Computed values

According to r²SCAN, Ag$_{2}$PbGeTe$_{4}$ in Ama2, orthorhombic (-1.6% (001) biaxial strain) has a distance from lead to the furthest atom in its first coordination sphere of 3.954 angstrom and an out-of-plane strain normal to (001) of 1.616 %.
At the GGA-PBEsol level, α-lead fluoride in Pnma, orthorhombic (+1% (010) biaxial strain) shows a distance from lead to the furthest atom in its first coordination sphere of 2.627 angstrom and an out-of-plane strain normal to (010) of -0.787 %.
According to r²SCAN, lead zirconate in Cmcm, orthorhombic (uniaxial strain ε = +1.6% along [100]) has a distance from lead to the furthest atom in its first coordination sphere of 2.719 angstrom and an average Poisson strain of -0.361 %.
According to GGA-PBE, PbCdS$_{2}$ in Cm, monoclinic (uniaxial strain ε = -0.75% along [001]) has a distance from lead to the furthest atom in its first coordination sphere of 3.016 angstrom and an average Poisson strain of 0.258 %.
At the GGA-PBE level, Pb$_{5}$SnS$_{4}$Se$_{2}$ in C2/m, monoclinic (uniaxial strain ε = -1.5% along [010]) shows a distance from lead to the furthest atom in its first coordination sphere of 3.082 angstrom and an average Poisson strain of 0.463 %.
At the GGA-PBEsol level, PbSi$_{2}$Ge$_{3}$ in Cm, monoclinic (+2.25% (100) biaxial strain) shows a distance from lead to the furthest atom in its first coordination sphere of 2.721 angstrom and an out-of-plane strain normal to (100) of -2.068 %.
According to LDA, Cs$_{2}$PbSnI$_{6}$ in Pmc2$_{1}$, orthorhombic (+0.75% (001) biaxial strain) has a distance from lead to the furthest atom in its first coordination sphere of 3.318 angstrom and an out-of-plane strain normal to (001) of -0.875 %.
According to GGA-PBEsol, Rb$_{2}$PbO$_{3}$ in Cmcm, orthorhombic (uniaxial strain ε = +0.8% along [100]) has a distance from lead to the furthest atom in its first coordination sphere of 2.193 angstrom and an average Poisson strain of -0.162 %.
At the r²SCAN level, Sn$_{6}$PbSi$_{3}$ in Cm, monoclinic (uniaxial strain ε = -3% along [100]) shows a distance from lead to the furthest atom in its first coordination sphere of 2.896 angstrom and an average Poisson strain of 0.660 %.
According to GGA-PBE, Sn$_{2}$Pb$_{3}$Si$_{3}$ in Pm, monoclinic (pressurized to 1.5 GPa) has a distance from lead to the furthest atom in its first coordination sphere of 3.124 angstrom and a dilatation ΔV/V of -3.599 %.
According to r²SCAN, Cu2PbO2 in C2/c (-0.75% biaxial strain in the (010) plane) has a distance from lead to the furthest atom in its first coordination sphere of 2.482 angstrom and an out-of-plane strain normal to (010) of 1.068 %.
According to GGA-PBE, PbBi in C2/m (-1% uniaxial strain along [100]) has a distance from lead to the furthest atom in its first coordination sphere of 3.405 angstrom and an average Poisson strain of 0.452 %.
At the r²SCAN level, Pb$_{3}$ZrTi$_{2}$O$_{9}$ in Cmmm, orthorhombic (pressurized to 2.5 GPa) shows a distance from lead to the furthest atom in its first coordination sphere of 3.018 angstrom and a dilatation ΔV/V of -1.420 %.
According to rev-vdW-DF2, SnPbO2 in Cmc21 has a distance from lead to the furthest atom in its first coordination sphere of 2.509 angstrom.
At the GGA-PBEsol level, Au$_{2}$PbP$_{2}$ in Cmcm, orthorhombic (-0.75% (001) biaxial strain) shows a distance from lead to the furthest atom in its first coordination sphere of 3.248 angstrom and an out-of-plane strain normal to (001) of 0.457 %.
According to GGA-PBE, PZT 50/50 in Pmm2, orthorhombic (uniaxial strain ε = +2% along [001]) has a distance from lead to the furthest atom in its first coordination sphere of 2.547 angstrom and an average Poisson strain of -0.480 %.
At the GGA-PBEsol level, PbAl$_{2}$ZrO$_{6}$ in Imm2, orthorhombic (-3% (010) biaxial strain) shows a distance from lead to the furthest atom in its first coordination sphere of 2.492 angstrom and an out-of-plane strain normal to (010) of 3.391 %.
According to GGA-PBEsol, PbCdSeTe in Amm2, orthorhombic (pressurized to 2 GPa) has a distance from lead to the furthest atom in its first coordination sphere of 3.161 angstrom and a dilatation ΔV/V of -4.309 %.
At the r²SCAN level, Pb$_{7}$S$_{6}$Se in C2/m, monoclinic (uniaxial strain ε = +2% along [001]) shows a distance from lead to the furthest atom in its first coordination sphere of 3.066 angstrom and an average Poisson strain of -0.668 %.
At the GGA-PBE level, Ba$_{3}$Ti$_{2}$PbO$_{9}$ in Amm2, orthorhombic shows a distance from lead to the furthest atom in its first coordination sphere of 2.236 angstrom.
At the GGA-PBEsol level, a sheet of Pb2SSe (-0.75% biaxial strain in its plane) (remark: doubtful) shows a distance from lead to the furthest atom in its first coordination sphere of 2.986 angstrom.
According to GGA-PBE, Pb$_{4}$S$_{2}$SeTe in P2/m, monoclinic (-0.5% (001) biaxial strain) has a distance from lead to the furthest atom in its first coordination sphere of 3.203 angstrom and an out-of-plane strain normal to (001) of 0.531 %.
At the GGA-PBEsol level, PbS$_{2}$O$_{5}$ in P2$_{1}$/c, monoclinic (+2% (001) biaxial strain) shows a distance from lead to the furthest atom in its first coordination sphere of 3.242 angstrom and an out-of-plane strain normal to (001) of -0.068 %.
According to GGA-PBE, lanarkite (Pb$_{2}$SO$_{5}$) (uniaxial strain ε = -1% along [010]) has a distance from lead to the furthest atom in its first coordination sphere of 2.798 angstrom and an average Poisson strain of 0.216 %.
At the r²SCAN+rVV10 level, PbGe$_{3}$Se$_{4}$ in Pm, monoclinic (+3% (001) biaxial strain) shows a distance from lead to the furthest atom in its first coordination sphere of 3.557 angstrom and an out-of-plane strain normal to (001) of -1.387 %.
At the GGA-PBEsol level, K$_{4}$PbI$_{6}$ in Pbam, orthorhombic (uniaxial strain ε = +1% along [001]) shows a distance from lead to the furthest atom in its first coordination sphere of 3.217 angstrom and an average Poisson strain of -0.241 %.
According to GGA-PBE, SrPbZr$_{2}$O$_{6}$ in Pmm2, orthorhombic has a distance from lead to the furthest atom in its first coordination sphere of 2.543 angstrom.
According to GGA-PBEsol, α-lead dioxide in Pbcn, orthorhombic has a distance from lead to the furthest atom in its first coordination sphere of 2.242 angstrom.
At the GGA-PBEsol level, ScPb2TaO6 in Pmm2 (-1% biaxial strain in the (001) plane) shows a distance from lead to the furthest atom in its first coordination sphere of 2.647 angstrom and an out-of-plane strain normal to (001) of 0.857 %.
According to GGA-PBEsol, Pb$_{2}$SnSe$_{3}$ in Pmmm, orthorhombic has a distance from lead to the furthest atom in its first coordination sphere of 3.231 angstrom.
According to r²SCAN, RbPbI$_{2}$Br in Pmmm, orthorhombic (pressurized to 1.5 GPa) has a distance from lead to the furthest atom in its first coordination sphere of 3.202 angstrom and a dilatation ΔV/V of -7.785 %.
At the rev-vdW-DF2 level, Pb4SSe2Te in Pmm2 shows a distance from lead to the furthest atom in its first coordination sphere of 3.320 angstrom.